Calculated properties

With ωB97M-V//ωB97X-D3(BJ), we obtain for loss of Cl⁺ from gas-phase OsCl4⁺ leaving neutral OsCl3 (remark: not checked against measurements) a dissociation energy at 0 K of 6.54 eV.

Calculations on the gas-phase dissociation Pd(allyl)F⁻ → PdF + allyl⁻ with ωB97M-V//ωB97X-D3(BJ) (remark: not checked against measurements; unsure, as CCSD(T) disagrees) yield a dissociation energy at 0 K of 3.35 eV.

With ωB97M-V//ωB97X-D3(BJ), we obtain for the gas-phase dissociation CFCl2⁻ → CCl2 + F⁻ (remark: not checked against measurements) a dissociation energy at 0 K of 2.88 eV.

With ωB97M-V//ωB97X-D3(BJ), we obtain for the gas-phase dissociation HfF2(NH3)⁻ (in loosely held pieces) → HfF(NH3)⁻ + F (remark: not checked against measurements; a ground state's spin is unsure) a dissociation energy at 0 K of 6.86 eV.